Q: What does HSE12s give for the (110) surface of Zr2TiNb2N5 in I4mm (8.8 Å film)?
A: The calculated band gap is 0.0 eV.

Q: What does r2SCAN+rVV10 give for the neutral aluminum vacancy (site 1 of 9) in Al<sub>9</sub>NiPt<sub>5</sub> in P3m1 (45-atom host supercell)?
A: The DOS near E<sub>F</sub> (about ±0.4 eV) is 0.227 states/eV per atom.